First-principles data

When the etch step Br2(g) → Br (on 1 O) + Br (on 2 In) (Br2 breaking its Br-Br bond) on pristine (111) facet of bixbyite-phase In$_2$O$_3$ (1.78 nm² supercell) is calculated with r²SCAN+rVV10 (remark: charges from the smooth valence density), the Bader charge Q$_B$ (reacting In, TS) is 1.86 e and the Bader charge Q$_B$ (reacting O, TS) is -1.03 e.